CuSi$_{3}$Sr [I4mm] was studied in OFR2, where its theoretical E$_{g}$ equals 0.00 eV.

Ca2Pd2Ag [Immm] was studied in HSE, where its theoretical E$_{g}$ equals 0.00 eV.

Br$_{2}$Cl$_{4}$Cs$_{2}$Hf [I4/mmm] was studied in GGA-PBEsol, where its θ$_{D}$^el equals 123.5 K.

Hg$_{2}$S$_{3}$TeZn$_{2}$ [P3m1] was studied in MACE-MPA-0 (machine-learned potential), where its heat of formation equals -0.36 eV atom⁻¹.

Within r²SCAN, SrCaMgPBi [Cmc21] (remark: doubtful) is found to have a direction-averaged optical dielectric constant of 8.638 and a long-wavelength refractive index n$_{∞}$ averaged over polarisation directions of 2.939.

HgMnS$_{2}$ [P3m1] (on the lattice of CdHgS2) was studied in HSE, where its average nearest-neighbor distance ⟨d$_{NN}$⟩ equals 2.534 Å and its mean distance between the manganese site and the 4 closest atoms equals 2.522 Å.

Within LDA, AgCd2AlTe4 [I-42m] is found to have a theoretical E$_{g}$ of 0.87 eV.

Within GGA-PBEsol, AgCaMg [I4mm] is found to have an electrical resistivity at 300 K of 14.0 μΩ·cm.

CrRuTiZr [P4mm] was studied in GGA-PBEsol, where its elastic modulus C$_{12}$ equals 103.3 GPa, its elastic modulus C$_{13}$ equals 104.8 GPa, its elastic modulus C$_{33}$ equals 289.8 GPa, its elastic modulus C$_{44}$ equals 61.98 GPa, its max. atomic spin moment m$_{s}$ equals 1.355 μ_B and its Poisson's ratio ν$_{H}$ in the Hill approximation equals 0.308.

Within GGA-PBEsol, NaNCO [R-3] is found to have a minimum optical phonon frequency ω$_{min}$ at the Γ point (imaginary modes negative) of 57.59 cm-1, a direction-averaged optical dielectric constant of 2.083, a long-wavelength refractive index n$_{∞}$ averaged over polarisation directions of 1.443 and an extraordinary minus ordinary refractive index of 0.278.

O$_{8}$PbSiSn$_{5}$ [Imm2] was studied in r²SCAN, where its ρ equals 5.671 g cm⁻³, its average nearest-neighbor distance ⟨d$_{NN}$⟩ equals 1.939 Å, its unit-cell parameter a equals 7.367 Å, its lattice parameter b equals 7.480 Å, its cell length c equals 10.17 Å and its Sn–neighbour distance averaged over the 2 closest atoms equals 2.070 Å.

Within r2SCANh, ordered ZnTe$_{0.25}$S$_{0.75}$ [P6$_{3}$mc] is found to have a theoretical E$_{g}$ of 2.74 eV.

Within PBEsol+SOC, C$_{2}$MnN$_{2}$SSe [Cm] (remark: not the ground state) is found to have a max. atomic spin moment m$_{s}$ of 4.298 μ_B and a magnitude of the largest atomic orbital magnetic moment of 0.001 μ_B.

Within RPA@r2SCAN, LiNaS$_{2}$Zn [P3m1] is found to have a heat of formation of -1.36 eV atom⁻¹.

BaGa$_{3}$H$_{3}$Sn$_{3}$Sr$_{2}$ [R3] was studied in MS0 (remark: doubtful: it includes the strain energy of another functional's geometry), where its heat of formation equals -0.55 eV atom⁻¹.

Ba$_{2}$P [I4$_{1}$/amd] (on the lattice of Sr2P) was studied in r²SCAN, where its DOS near E$_{F}$ (about ±0.2 eV) equals 0.590 states/eV per atom, its isotropically averaged Drude plasma energy equals 2.358 eV, its intraband plasma energy for polarisation parallel to the basal plane equals 2.636 eV, its bare c-axis plasma frequency ω$_{p}$,c equals 1.669 eV, its ρ$_{0λ}$ averaged over transport directions equals 35.12 10⁻¹⁶ Ω m² and its ρλ figure of merit for basal-plane transport equals 28.11 10⁻¹⁶ Ω m².

Within MACE-MPA-0 (machine-learned potential), Cu2CdSnSTe3 [Cm] is found to have a cell volume per atom of 28.6 Å3/atom.

AlF$_{6}$Sr [Fm$\bar{3}$m] (on the lattice of CaAlF6) was studied in HSE, where its DOS near E$_{F}$ (about ±0.2 eV) equals 1.311 states/eV per atom.

Within r²SCAN, Fr2Rb4I5Br [C2/m] is found to have a cell volume per atom of 52.7 Å3/atom.

Within HSE, AgAuBaGe$_{2}$ [I$\bar{4}$m2] is found to have a theoretical E$_{g}$ of 0.00 eV.

Within LDA, BaHfNbO$_{6}$Sr [F$\bar{4}$3m] (remark: doubtful: it includes the strain energy of another functional's geometry) is found to have a heat of formation of -3.44 eV atom⁻¹.

Br$_{3}$ClGeTl$_{2}$ [Immm] was studied in r²SCAN, where its minimum optical phonon frequency ω$_{min}$ at the Γ point (imaginary modes negative) equals -112.0 cm-1.

Within OFR2, TaNi5 [P-62m] is found to have a DOS near E$_{F}$ (about ±0.2 eV) of 0.784 states/eV per atom.

Within r2SCAN+rVV10, Fe$_{2}$Ga$_{3}$Mn [Cmmm] is found to have a heat of formation of -0.18 eV atom⁻¹.